DFT results

Within r²SCAN+SOC, a neutral palladium-on-platinum antisite (7-fold site) in PdPt8Ca2Sr (space group C2/m) (36-atom cell, from the pure elements) (remark: doubtful: it includes the strain energy of another functional's geometry) is found to have a formation energy of 0.34 eV.

A nanosheet of tetragonal BiOBr (2 layers) was studied in r²SCAN+D3(BJ), where its cleavage energy equals 0.33 J/m2.

Pt substituting for Ru in Ru2Al3 (space group I4/mmm) (1 in 10) was studied in HSE, where its density of states within about 0.4 eV of the Fermi level equals 0.170 states/eV per atom.

Within DSH, fluorine-site bromine in InCsF3 (space group R-3) (1 in 18) is found to have a computed widest gap near the Fermi level of 5.474 eV and a computed gap between filled and empty levels of 5.474 eV.

Indium-site tin in GaInSb2 (space group Pmc2_1) (1 in 8) was studied in r²SCAN (remark: doubtful), where its substitution energy equals 0.82 eV.

ZrHfCl4Br4 (space group P2) was studied in rev-vdW-DF2, where its volume equals 29.9 Å³/atom.

orthorhombic perovskite YLaO3 was studied in HSE, where its computed band gap equals 6.33 eV.

AgCuBeCl4 (space group I-4) was studied in r²SCAN (remark: doubtful), where its hole mass (harmonic mean over directions) equals 3.169 m_e.